Simulation summary

According to r²SCAN+U, NiVF4 (Pmna, orthorhombic) (remark: the magnetic order is undecided) has a magnetic moment per atom of 0.2 Bohr magnetons per atom. According to r2SCAN, the (11-22) surface of MgVMo3N6 (P-6c2, hexagonal) has a work function of 4.5 eV.